a free-standing (001) film of 6 cation layers cut from monoclinic (P21/c) ZrO2, 2×1 cell, bare, doped with 1 Sn for Zr per 54 Å² cell, dopants in the outermost cation layer
functional: r2SCAN+rVV10
remark: not checked against measurements
solution energy (taking up rutile SnO2 and giving off monoclinic ZrO2): 0.212 eV per Sn
dopant-induced shift in the vacuum-level step ΔE_vac (dopant side minus far side): 0.27 eV